Calculated properties

Hf2Ga (I4/mcm)
functional: PBEsol
remark: doubtful: it includes the strain energy of another functional's geometry
formation energy per atom: -0.41 eV atom⁻¹

ordered Hf₀.₂₅Ti₀.₇₅O₂ (#65)
functional: PBEsol
remark: doubtful: it includes the strain energy of another functional's geometry
formation energy per atom: -3.17 eV atom⁻¹

MnCoPt3Ni3 (P4mm)
functional: PBEsol
formation energy per atom: -0.09 eV atom⁻¹

MoGaAs (#107)
functional: PBEsol
formation energy per atom: -0.28 eV atom⁻¹

Ca2Si3C (R32)
functional: r2SCAN
remark: doubtful: it includes the strain energy of another functional's geometry
formation energy per atom: -0.14 eV atom⁻¹

TiGaCl₆ (#146), freestanding sheet, 1 layer thick
functional: PBEsol
remark: doubtful: it includes the strain energy of another functional's geometry
formation energy per atom: -1.42 eV atom⁻¹

Ni₄FePt₃ (#139)
functional: MACE-MPA-0 (machine-learned potential)
formation energy per atom: -0.11 eV atom⁻¹

Na₆ZnSe₃S (#186)
functional: PET-OMat-S (machine-learned potential)
formation energy per atom: -1.03 eV atom⁻¹